Simulation summary

transition-state theory on HSE06-D3(BJ)//r2SCAN+rVV10 run on a-SiO2 (4.1 OH/nm²), tris(dimethylamino)silane adsorbed on a full inhibitor layer of (dimethylamino)trimethylsilane (bound by SiMe3(NMe2) + H* → SiC3H9* + C2H7N; 2.8 per nm²), less one molecule per cell,, 1.45 nm² surface unit cell (remark: not checked against measurements; one patch of a glass that a learned potential made; the slab has a lower form; with estimated vibrations) finished: Ea(molecular desorption, 250 °C) in the Arrhenius rate law = 0.65 eV, decadic logarithm of the molecular desorption rate constant in s⁻¹ at 150 °C = 10.6, decadic logarithm of the molecular desorption rate constant in s⁻¹ at 250 °C = 12.1, decadic logarithm of the molecular desorption rate constant in s⁻¹ at 350 °C = 13.1